Calculated properties

the reaction Rh(acac)(cod)* → Rh(CH3C(O)CHC(CH2)O)(cod)* + H* on Rh(111) precovered with 15.9 Zn per nm², 1.57 nm² cell, acac: acetylacetonate, cod: 1,5-cyclooctadiene | harmonic transition-state theory on optB88-vdW//rev-vdW-DF2 (remark: the same calculation in rev-vdW-DF2 missed its lab check on clean surfaces' barriers; may be too fast, as any rise to the separated fragments isn't counted) | log10 k$_{fwd}$ (s⁻¹) at 200 °C -0.7 | log10 k$_{fwd}$ (s⁻¹) at 300 °C 1.5 | log10 k$_{fwd}$ (s⁻¹) at 400 °C 3.1 | log10 of the fraction of gas-phase collisions with the surface that lead to reaction at 300 °C -7.4
the reaction Mo(NH3)I3* → Mo(NH2)I3* + H* on Mo/N-terminated β-Mo2N(001) | harmonic transition-state theory on optB88-vdW//rev-vdW-DF2 (remark: the same calculation in rev-vdW-DF2 missed its lab check on barriers; close to its periodic image, so may depend on the cell's size; only an estimate, as no saddle converged) | log10 k$_{fwd}$ (s⁻¹) at 200 °C 7.2 | log10 k$_{fwd}$ (s⁻¹) at 300 °C 8.2 | log10 k$_{fwd}$ (s⁻¹) at 400 °C 8.9
the reaction SiH3OC(CH3)(CHC(CH3)(O))* → acac* + SiH3* on Ru(10-11), acac: acetylacetonate | harmonic transition-state theory on rev-vdW-DF2 (remark: this method missed its lab check on barriers; a lower, chelated state may have been missed; the path may rise further; it probably has a faster way to split; only an estimate, as no saddle converged) | log10 k$_{fwd}$ (s⁻¹) at 200 °C 12.0 | log10 k$_{fwd}$ (s⁻¹) at 300 °C 12.1 | log10 k$_{fwd}$ (s⁻¹) at 400 °C 12.2
(CH$_3$)$_3$CN* dissociation into CH$_3$C(CH$_2$)(CH$_3$)N* and H* on the Si-terminated (112) surface of tetragonal MoSi$_2$ with 7.3 preadsorbed N atoms per nm², 1.24 nm² cell | harmonic transition-state theory on RPBE//rev-vdW-DF2 (remark: the surface itself rearranges; an adsorbed state may be short-lived; the layer has a lower arrangement that the search missed; may include a further rebuilding of the surface) | log10 k$_{fwd}$ (s⁻¹) at 200 °C -5.8 | log10 k$_{fwd}$ (s⁻¹) at 300 °C -2.5 | log10 k$_{fwd}$ (s⁻¹) at 400 °C -0.3
ZrI$_2$* dissociation to ZrI* + I* on the (110) face of Al-terminated D0₂₃ (ZrAl3-type) ZrAl$_3$ | harmonic transition-state theory on RPBE//rev-vdW-DF2 | log10 k$_{fwd}$ (s⁻¹) at 200 °C 6.8 | log10 k$_{fwd}$ (s⁻¹) at 300 °C 7.7 | log10 k$_{fwd}$ (s⁻¹) at 400 °C 8.4 | log10 of the reverse reaction rate per site in s⁻¹ at unit coverages and 300 °C 7.6
the reaction CHCCHCC* → CHCC* + CHC* on Al/Ir-terminated IrAl(110) precovered with 15.6 Al per nm², 1.02 nm² cell | harmonic transition-state theory on rev-vdW-DF2 (remark: this method missed its lab check on clean surfaces' barriers; the surface itself rearranges; the barrier may be too high, as the path starts above the reactants' lowest state) | log10 k$_{fwd}$ (s⁻¹) at 200 °C -3.8 | log10 k$_{fwd}$ (s⁻¹) at 300 °C -0.7 | log10 k$_{fwd}$ (s⁻¹) at 400 °C 1.4
dissociation of adsorbed Ir(CH$_2$CHCH$_2$)$_3$ to adsorbed Ir(CH$_2$CHCH$_2$)$_2$ and CH$_2$CHCH$_2$ on the Ir(211) surface with NH preadsorbed at a coverage of 7.7 nm⁻², 1.82 nm² cell | harmonic transition-state theory on rev-vdW-DF2 (remark: this method missed its lab check on clean surfaces' barriers; may be too fast, as any rise to the separated fragments isn't counted) | log10 k$_{fwd}$ (s⁻¹) at 200 °C 7.3 | log10 k$_{fwd}$ (s⁻¹) at 300 °C 8.3 | log10 k$_{fwd}$ (s⁻¹) at 400 °C 9.0 | log10(reaction probability per collision from the gas) at 300 °C, site blocking by the layer ignored 0.0
reaction MoO2(acac)2* → MoO2(CH3C(O)CHC(CH2)O)(acac)* + H* on Mo(321) precovered with 7.8 H per nm², 1.67 nm² cell, acac: acetylacetonate | harmonic transition-state theory on RPBE//rev-vdW-DF2 (remark: the barrier may be far too high, as the path may not begin at the reactant's lowest pose; may be too fast, as any rise to the separated fragments isn't counted; further bonds break past the saddle) | log10 k$_{fwd}$ (s⁻¹) at 200 °C 4.4 | log10 k$_{fwd}$ (s⁻¹) at 300 °C 5.9 | log10 k$_{fwd}$ (s⁻¹) at 400 °C 7.0 | log10(reaction probability per collision from the gas) at 300 °C, site blocking by the layer ignored 0.0
SiH$_2$Cl$_2$* → SiHCl$_2$* + H* on the Sc/Si-terminated ScSi(010) surface (lattice constants c < a < b) | harmonic transition-state theory on RPBE//rev-vdW-DF2 (remark: a much lower path may exist; it probably has a faster way to split; DFT didn't follow the whole path; a reactant or product has no intact minimum) | log10 k$_{fwd}$ (s⁻¹) at 200 °C -4.4 | log10 k$_{fwd}$ (s⁻¹) at 300 °C -1.4 | log10 k$_{fwd}$ (s⁻¹) at 400 °C 0.7 | log10 of the fraction of gas-phase collisions with the surface that lead to reaction at 300 °C -3.9
RuF5* → RuF4* + F* on Al-terminated RuAl(100) with 11.2 F nm⁻² preadsorbed, simulation cell of 1.07 nm² in the surface plane | harmonic transition-state theory on RPBE//rev-vdW-DF2 (remark: the surface itself rearranges; the layer rearranges into a higher form than its reference, and a lower one may exist) | log10 k$_{fwd}$ (s⁻¹) at 200 °C 5.8 | log10 k$_{fwd}$ (s⁻¹) at 300 °C 7.1 | log10 k$_{fwd}$ (s⁻¹) at 400 °C 8.0 | log10 of the reverse reaction rate per site in s⁻¹ at unit coverages and 300 °C -2.0
reaction Pt(CH3)3(Cp)* → Pt(CH3)2(Cp)* + CH3* on Si-terminated PtSi(011) (axes b < a < c) precovered with 15.8 Si per nm², 1.58 nm² cell | harmonic transition-state theory on r2SCAN+rVV10//rev-vdW-DF2 (remark: the same calculation in rev-vdW-DF2 missed its lab check on clean surfaces' barriers; the surface itself rearranges; the search may have missed a lower arrangement of the layer; may be too fast, as any rise to the separated fragments isn't counted) | log10 k$_{fwd}$ (s⁻¹) at 200 °C 4.1 | log10 k$_{fwd}$ (s⁻¹) at 300 °C 5.7 | log10 k$_{fwd}$ (s⁻¹) at 400 °C 6.8 | log10 of the fraction of gas-phase collisions with the surface that lead to reaction at 300 °C -6.8
TaNBr$_4$* → TaBr$_4$* + N* on ε-TaN(10$\bar{1}$1) (N-terminated) | harmonic transition-state theory on rev-vdW-DF2 (remark: this method missed its lab check on barriers; a lower path, on which other bonds change too, may exist) | log10 k$_{fwd}$ (s⁻¹) at 200 °C -13.1 | log10 k$_{fwd}$ (s⁻¹) at 300 °C -8.6 | log10 k$_{fwd}$ (s⁻¹) at 400 °C -5.4 | log10 of the reverse reaction rate per site in s⁻¹ at unit coverages and 300 °C -6.1
reaction Si$_2$Cl$_6$* → SiCl$_2$SiCl$_3$* + Cl* on Si-terminated CoSi$_2$(111) precovered with 3.6 CO per nm², 1.12 nm² cell | harmonic transition-state theory on r2SCAN+rVV10//rev-vdW-DF2 (remark: the same calculation in rev-vdW-DF2 missed its lab check on clean surfaces' barriers; may be too fast, as any rise to the separated fragments isn't counted) | log10 k$_{fwd}$ (s⁻¹) at 200 °C -2.3 | log10 k$_{fwd}$ (s⁻¹) at 300 °C 0.3 | log10 k$_{fwd}$ (s⁻¹) at 400 °C 2.2 | log10(reaction probability per collision from the gas) at 300 °C, site blocking by the layer ignored -11.4
step TiF$_4$* + Al* → TiF$_3$* + AlF* on Al-terminated Al$_3$Ti(110) at a pre-existing Al coverage of 17.1 per nm², 1.4 nm² cell | harmonic transition-state theory on rev-vdW-DF2 (remark: this method missed its lab check on clean surfaces' barriers; the surface itself rearranges; the layer rearranges into a higher form than its reference, and a lower one may exist; a structure isn't fully relaxed; the barrier may be too low, as DFT didn't follow the whole path; DFT didn't follow the whole path; may be too fast, as any rise to the separated fragments isn't counted) | base-10 logarithm of the per-site forward rate constant in s⁻¹ at 200 °C and unit coverages 11.7 | base-10 logarithm of the per-site forward rate constant in s⁻¹ at 300 °C and unit coverages 11.8 | base-10 logarithm of the per-site forward rate constant in s⁻¹ at 400 °C and unit coverages 11.9
splitting of an AlCl adsorbate into aluminum and chlorine adatoms on the Ni$_2$Al$_3$(10$\bar{1}$1) face terminated by its aluminum layer | harmonic transition-state theory on RPBE//rev-vdW-DF2 (remark: the saddle has no imaginary mode on a rigid slab) | log10 k$_{fwd}$ (s⁻¹) at 200 °C 5.1 | log10 k$_{fwd}$ (s⁻¹) at 300 °C 6.4 | log10 k$_{fwd}$ (s⁻¹) at 400 °C 7.3 | log10 of the reverse reaction rate per site in s⁻¹ at unit coverages and 300 °C 5.8 | log10 of the fraction of gas-phase collisions with the surface that lead to reaction at 300 °C 0.0
reaction Al(CH3CH(CH2)CH3)(Me-amd)* → Al(Me-amd)* + CH3CH(CH2)CH3* on Al/Cu-terminated θ-CuAl2(101), Me-amd: N,N'-dimethylacetamidinate | harmonic transition-state theory on r2SCAN+rVV10//rev-vdW-DF2 (remark: the same calculation in rev-vdW-DF2 missed its lab check on barriers) | log10 k$_{fwd}$ (s⁻¹) at 200 °C 6.7 | log10 k$_{fwd}$ (s⁻¹) at 300 °C 7.9 | log10 k$_{fwd}$ (s⁻¹) at 400 °C 8.7 | log10 of the reverse reaction rate per site in s⁻¹ at unit coverages and 300 °C 8.4
the reaction TaF5* + Si* → TaF4* + SiF* on Si-terminated TaSi2(10-12) precovered with 11.8 Si per nm², 1.53 nm² cell | harmonic transition-state theory on optB88-vdW//rev-vdW-DF2 (remark: the same calculation in rev-vdW-DF2 missed its lab check on clean surfaces' barriers; the surface itself rearranges; the barrier may be too low, as DFT didn't follow the whole path; DFT didn't follow the whole path; may be too fast, as any rise to the separated fragments isn't counted) | base-10 logarithm of the per-site forward rate constant in s⁻¹ at 200 °C and unit coverages 0.9 | base-10 logarithm of the per-site forward rate constant in s⁻¹ at 300 °C and unit coverages 3.0 | base-10 logarithm of the per-site forward rate constant in s⁻¹ at 400 °C and unit coverages 4.4
surface reaction SiH$_2$Cl$_2$(a) → SiHCl$_2$(a) + H(a) on the Si termination of NbSi$_2$(10$\bar{1}$2) in the presence of 13.7 preadsorbed Si atoms per nm², 1.53 nm² cell | harmonic transition-state theory on RPBE//rev-vdW-DF2 (remark: the layer has a lower arrangement that the search missed; the surface itself rearranges; the reactant is unbound in this method, so this means little) | log10 k$_{fwd}$ (s⁻¹) at 200 °C 4.2 | log10 k$_{fwd}$ (s⁻¹) at 300 °C 5.5 | log10 k$_{fwd}$ (s⁻¹) at 400 °C 6.4
surface reaction WCl$_5$(ads) + AlH$_3$Cl(ads) → WHCl$_5$(ads) + AlH$_2$Cl(ads) on W(110) | harmonic transition-state theory on optB88-vdW//rev-vdW-DF2 (remark: the same calculation in rev-vdW-DF2 missed its lab check on barriers; the path's real top is probably higher; only an estimate, as no saddle converged) | base-10 logarithm of the per-site forward rate constant in s⁻¹ at 200 °C and unit coverages 1.3 | base-10 logarithm of the per-site forward rate constant in s⁻¹ at 300 °C and unit coverages 3.4 | base-10 logarithm of the per-site forward rate constant in s⁻¹ at 400 °C and unit coverages 4.9
reaction Ni(Me-amd)2* → Ni(CH3NC(CH3)NCH2)(Me-amd)* + H* on Ni/Si-terminated NiSi(111) precovered with 3.9 CH3 per nm², 1.54 nm² cell, Me-amd: N,N'-dimethylacetamidinate | harmonic transition-state theory on optB88-vdW//rev-vdW-DF2 (remark: the same calculation in rev-vdW-DF2 missed its lab check on clean surfaces' barriers; the layer rearranges into a higher form than its reference, and a lower one may exist; may be too fast, as any rise to the separated fragments isn't counted) | log10 k$_{fwd}$ (s⁻¹) at 200 °C 2.1 | log10 k$_{fwd}$ (s⁻¹) at 300 °C 3.9 | log10 k$_{fwd}$ (s⁻¹) at 400 °C 5.2 | log10(reaction probability per collision from the gas) at 300 °C, site blocking by the layer ignored 0.0
surface-mediated loss of the CH$_3$C(CH$_3$)O ligand, Ti(CH$_3$C(CH$_3$)O)* → Ti* + CH$_3$C(CH$_3$)O*, on Si/Ti-terminated Ti$_5$Si$_3$(0001) | harmonic transition-state theory on rev-vdW-DF2 (remark: this method missed its lab check on barriers) | log10 k$_{fwd}$ (s⁻¹) at 200 °C 6.7 | log10 k$_{fwd}$ (s⁻¹) at 300 °C 7.7 | log10 k$_{fwd}$ (s⁻¹) at 400 °C 8.4
elementary step Al(N(CH$_3$)$_2$)2(a) + CuI(a) → Al(N(CH$_3$)$_2$)2I(a) + Cu(a) on Al/Cu-terminated η2-CuAl (001) (axes b < c < a) | harmonic transition-state theory on r2SCAN+rVV10//rev-vdW-DF2 (remark: the same calculation in rev-vdW-DF2 missed its lab check on barriers) | base-10 logarithm of the per-site forward rate constant in s⁻¹ at 200 °C and unit coverages 3.2 | base-10 logarithm of the per-site forward rate constant in s⁻¹ at 300 °C and unit coverages 4.8 | base-10 logarithm of the per-site forward rate constant in s⁻¹ at 400 °C and unit coverages 5.9 | log10 of the reverse reaction rate per site in s⁻¹ at unit coverages and 300 °C 10.4
reaction SiH3N(CH3)2* → N(CH3)2* + SiH3* on Ni-terminated δ-Ni2Si(100) (axes b < a < c) precovered with 5.7 CO per nm², 1.05 nm² cell | harmonic transition-state theory on r2SCAN+rVV10//rev-vdW-DF2 (remark: the same calculation in rev-vdW-DF2 missed its lab check on clean surfaces' barriers; the layer rearranges into a higher form than its reference, and a lower one may exist; an adsorbed state may be short-lived; it may split as it lands; only an estimate, as no saddle converged; may be too fast, as any rise to the separated fragments isn't counted) | log10 k$_{fwd}$ (s⁻¹) at 200 °C 3.0 | log10 k$_{fwd}$ (s⁻¹) at 300 °C 4.6 | log10 k$_{fwd}$ (s⁻¹) at 400 °C 5.7
reaction Hf(CH3)2Cp2* + H* → Hf(CH3)Cp2* + CH4* on Hf/N-terminated HfN(100) | harmonic transition-state theory on rev-vdW-DF2 (remark: this method missed its lab check on barriers; an adsorbed state has a lower form, perhaps behind a barrier; further bonds break past the saddle) | base-10 logarithm of the per-site forward rate constant in s⁻¹ at 200 °C and unit coverages -6.3 | base-10 logarithm of the per-site forward rate constant in s⁻¹ at 300 °C and unit coverages -3.1 | base-10 logarithm of the per-site forward rate constant in s⁻¹ at 400 °C and unit coverages -0.9